DFT results

Crystal; System; Theory; Remark; Thermochemical threshold at 0 K [eV]
gas-phase dissociative electron attachment e⁻ + SiMe2I2 → SiMe2I + I⁻; -; r2SCAN-D4//ωB97X-D3(BJ); not checked against measurements; 0.17
gas-phase electron-impact dissociative ionization SeI3 + e⁻ → I⁺ + SeI2 + 2e⁻; -; PBE0-D3(BJ)//ωB97X-D3(BJ); not checked against measurements; 10.94
OsO2⁺ + Cl + 2e⁻ channel in electron ionization of gaseous OsO2Cl; -; B2GP-PLYP-D3(BJ)//ωB97X-D3(BJ); not checked against measurements; 13.97
gas-phase negative ion formation via e⁻ + NbI3 → NbI2⁻ + I; -; ωB97M-V//ωB97X-D3(BJ); "not checked against measurements; includes a large, rough spin-orbit shift"; 0.79
gas-phase negative ion formation via e⁻ + BiH3 → BiH2⁻ + H; -; r2SCAN-D4//ωB97X-D3(BJ); not checked against measurements; 1.21
fragmentation of an isolated GeCl(NH2) molecule into GeCl⁻ and NH2 upon electron attachment; -; ωB97M-V//ωB97X-D3(BJ); not checked against measurements; 2.53
gas-phase dissociative ionization e⁻ + GeMe2(OMe)2 → GeMe(OMe)2 + CH3⁺ + 2 e⁻; -; r2SCAN-D4//ωB97X-D3(BJ); not checked against measurements; 13.29
gas-phase dissociative electron attachment e⁻ + AlCl(OMe) → Al(OMe) + Cl⁻; -; ωB97M-V//ωB97X-D3(BJ); not checked against measurements; -0.78
gas-phase dissociative electron attachment e⁻ + GaMe2(SiCl3) → GaMe2⁻ + SiCl3; -; ωB97M-V//ωB97X-D3(BJ); not checked against measurements; 2.16
gas-phase dissociative electron attachment e⁻ + ZrMeF3 → ZrMeF2 + F⁻; -; r2SCAN-D4//ωB97X-D3(BJ); not checked against measurements; 3.55
the gas-phase dissociative ionization e⁻ + GaH2(SMe) → GaH2 + SMe⁺ + 2 e⁻; -; r2SCAN-D4//ωB97X-D3(BJ); not checked against measurements; 12.54
the gas-phase dissociative ionization e⁻ + GeMe3(SMe) → GeMe3⁺ + SMe + 2 e⁻; -; r2SCAN-D4//ωB97X-D3(BJ); not checked against measurements; 9.60
CH3CF2⁺ + H + 2e⁻ channel in electron ionization of gaseous CH3CHF2; parent molecule: 1,1-difluoroethane; ωB97M-V//ωB97X-D3(BJ); -; 11.89
the gas-phase dissociative electron attachment e⁻ + TiCl3(NC4H8) → TiCl2(NC4H8) + Cl⁻; ligand: pyrrolidino; ωB97M-V//ωB97X-D3(BJ); not checked against measurements; 0.40
Y⁺ production in the gas phase through e⁻ + YF → Y⁺ + F + 2e⁻; -; PBE0-D3(BJ)//ωB97X-D3(BJ); "not checked against measurements; a ground state's spin is unsure"; 12.94
gas-phase ion-pair formation e⁻ + TaMe3 → TaMe2⁺ + CH3⁻ + e⁻; -; CCSD(T)//ωB97X-D3(BJ); "not checked against measurements; a ground state's spin is unsure"; 9.72